DFT results

Task: estimate the r2SCAN meta-GGA result for Li5CdCu4 (Cmmm, No. 65).
Answer: lowest Γ-point phonon frequency excluding acoustic modes (imaginary reported as negative) 55.95 cm-1

Q: What does r2SCAN meta-GGA give for Cs2MoOF5 (I4mm, No. 107)?
A: The lowest Γ-point phonon frequency excluding acoustic modes (imaginary reported as negative) is 55.66 cm-1.

Task: estimate the PET-OMat-S (machine-learned potential) result for CoNi5 (Cmmm, No. 65) (same cell size and shape as CoCu5).
Answer: lowest Γ-point phonon frequency excluding acoustic modes (imaginary reported as negative) 155.1 cm-1

Q: What does rev-vdW-DF2 give for 2H-cadmium iodide?
A: The lowest Γ-point phonon frequency excluding acoustic modes (imaginary reported as negative) is 55.46 cm-1, the directionally averaged lattice thermal conductivity κ_L at room temperature is 0.878 W/m·K, the lattice thermal conductivity perpendicular to the c axis at room temperature is 1.101 W/m·K, the κ_ph ∥ c at room temperature is 0.431 W/m·K and the direction-averaged lattice contribution to the thermal conductivity at room temperature with every element isotopically pure is 0.879 W/m·K.

Task: estimate the r2SCAN meta-GGA result for MoSbAs (Cmc21, No. 36).
Answer: lowest Γ-point phonon frequency excluding acoustic modes (imaginary reported as negative) 106.6 cm-1

Task: estimate the rVV10 result for MgBiSbF12 (P1, No. 1) (biaxially strained by +3% in the (001) plane, cell otherwise fixed).
Answer: lowest Γ-point phonon frequency excluding acoustic modes (imaginary reported as negative) 63.85 cm-1

Q: What does r2SCAN meta-GGA give for CsKBrI (R3m, No. 160) (uniaxially strained by +1% along [0001])?
A: The lowest Γ-point phonon frequency excluding acoustic modes (imaginary reported as negative) is 53.02 cm-1, the mean clamped-ion dielectric constant is 2.594, the polarization-averaged long-wavelength refractive index is 1.611 and the extraordinary minus ordinary refractive index is 0.008.

Task: estimate the HSE06 hybrid DFT result for Sc2PO (R-3m, No. 166).
Answer: lowest Γ-point phonon frequency excluding acoustic modes (imaginary reported as negative) 193.2 cm-1